First-principles data

With DFT-PBEsol, we obtain for MnCdTe2 (Pmmm, No. 47) a ΔHf of -0.06 eV atom⁻¹.
With DFT-PBEsol, we obtain for AuCs2F4 (I4/mmm, No. 139) a ΔHf of -1.95 eV atom⁻¹.
Calculations on GeBi3SbTe7 (P3m1, No. 156) with rev-vdW-DF2 yield a ΔHf of -0.18 eV atom⁻¹.
Calculations on Cu7Pd (Pmm2, No. 25) with PET-OMAD-S (machine-learned potential) yield a ΔHf of -0.03 eV atom⁻¹.